Computed values

vdW-DF3-opt2 gives Co$_{2}$SiGe (No. 8) a calculated bandgap of 0.0 eV.
DD-r2SCANH predicts that zinc orthostannate (No. 122) (at a pressure of 2.5 GPa) has a calculated bandgap of 3.4 eV.
mTASK gives GaB$_{2}$As$_{2}$Sb (No. 44) (biaxially strained by -0.5% in the (100) plane) a calculated bandgap of 0.0 eV.
GGA-PBEsol gives Pd$_{2}$Co$_{3}$In$_{3}$ (No. 189) (constrained to the Pd$_{2}$Au$_{3}$In$_{3}$ lattice) a calculated bandgap of 0.0 eV.
HSE gives Sn$_{3}$Ge$_{2}$SiN$_{8}$ (No. 160) (uniaxially strained by +0.5% along [1$\bar{1}$00]) a calculated bandgap of 2.0 eV.
DD-r2SCANH gives In$_{3}$Al$_{3}$P$_{4}$As$_{2}$ (No. 156) (biaxially strained by +1% in the (0001) plane) a calculated bandgap of 1.9 eV.
HSE gives tribasic sodium phosphate (No. 121) a calculated bandgap of 5.7 eV.
HSE06+D3 gives CCl$_{3}$F$_{3}$Si (No. 12) (at a pressure of 3 GPa) a calculated bandgap of 7.7 eV.
DD-r2SCANH predicts that K$_{4}$NiPdS$_{4}$ (No. 12) (biaxially strained by -2.4% in the (001) plane) has a calculated bandgap of 2.7 eV.
OFR2 gives Hf$_{2}$CrPt (No. 123) a calculated bandgap of 0.0 eV.
LDA gives Li$_{2}$TlICl$_{2}$ (No. 121) a calculated bandgap of 2.9 eV.
HSE gives SnPbGe4Si10 (Amm2) (+1.5% biaxial strain in the (010) plane) a calculated bandgap of 0.9 eV.